{"formula": "TiAl3", "sg": "I4/mmm", "case": "cleavage on the (100) plane, D022 structure, cut between atomic planes 1.91 Å apart, with Ti and Al outermost on both sides", "xc": "DFT (r2SCAN)", "density of broken bonds [per nm²]": 48.9, "longitudinal elastic stiffness along the plane's normal [GPa]": 211}